Calculated properties

Formula, System, Functional, Remark, Phonon frequency at the scattering resonance [THz]
4H-silicon carbide, "Nb on the C site, 4H polytype, C k site, charge state +2, 1 unpaired electron, Nb relaxed off-site", r²SCAN + T-matrix, not checked against measurements; the defect's scattering is probably a little low; a weak resonance can come from the cell's size; leaves out scattering by the defect's spin or reorientation, 4.5